Calculated properties

| crystal | space group | case | functional | remark | result | experimental value |
|---|---|---|---|---|---|---|
| trigonal C2SiSn(11-20) | P3m1, No. 156 | thickness t = 6.7 Å | DFT (PBE) | - | ionization potential 5.1 eV | - |
| monoclinic Ge4SSe2Te | Pm, No. 6 | - | DFT-LDA | doubtful | mean electron effective mass 0.20 electron masses | - |
| L10 AuCu | - | - | DFT (PBEsol) | - | density of states within about 0.2 eV of the Fermi level 0.306 states/eV per atom; mean Fermi velocity 10.71 10⁵ m/s | - |
| Sb2S3 | R-3m | As substituting for S (6-fold site), under -0.5% of biaxial strain in the (0001) plane, 1 in 21 | PBE+D3(BJ) | - | substitution energy 1.3 eV | - |
| MoO8Ta2 | - | 2D sheet | r2SCAN meta-GGA | doubtful | electron affinity 7.0 eV | - |
| zinc-blende aluminum arsenide(110) | - | thickness t = 6.1 Å | HSE06@PBE | - | calculated band gap 0.9 eV | bulk AlAs (F-43m): band gap = 2.2 eV (298 K) |
| rhombohedral AlBi2FeO6 | R3, No. 146 | Pb substitutional on Bi (PbBi) (site 2 of 2), on 1 of 6 sublattice sites | DFT (PBE) | - | lattice constant a 5.526 Å; lattice constant c 13.73 Å; mean distance from the doped site to its 6 nearest neighbours 2.568 Å; change in volume per atom -1.370 % | - |
| MgSnO3 | R32 | - | DFT (PBE) | - | volume 12 Å³ per atom | - |
| berndtite (tin disulfide) | P-3m1, No. 164 | 2D sheet, layer count 5 | PBE+D3 | - | ionization potential 6.8 eV | SnS2 (P-3m1): ionisation energy = 6.44 eV (single crystal, 300 K, slight surface contamination, possible band bending, XPS) |
| 1T-vanadium disulfide | - | 2D sheet, layer count 4 | rev-vdW-DF2 | - | work function 5.7 eV | - |
| hexagonal Fe6Ge6Hf(10-11) | P6/mmm, No. 191 | thickness t = 3.8 Å | DFT (PBEsol) | not the ground state | surface energy 1.6 J/m² | - |
| Mg2ZnS3 | I-4m2 | - | r2SCAN meta-GGA | - | calculated band gap 3.5 eV | - |